Simulation summary

| Crystal | Symmetry | Case | Functional | Defect formation energy [eV] |
|---|---|---|---|---|
| tetragonal TaNb8 | I4/mmm, tetragonal | neutral niobium vacancy (V_Nb) (next to 8 Nb), in the tantalum-rich limit, using a cell of 27 atoms | r²SCAN | 2.95 |
| tetragonal Y5AgCu2 | I4/mcm, tetragonal | neutral yttrium vacancy (V_Y) (12-fold site), 32-atom simulation cell, with respect to the elemental phases | PET-OMat-S (machine-learned potential) | 1.71 |
| trigonal Mg3La3AuIn2 | P31m, trigonal | neutral lanthanum vacancy (V_La), 27-atom simulation cell, with respect to the elemental phases | GGA-PBEsol | 2.98 |
| alpha-NbO2 | I41/a | neutral Nb vacancy (site 2 of 2), 48-atom cell, O-rich | r²SCAN | -5.15 |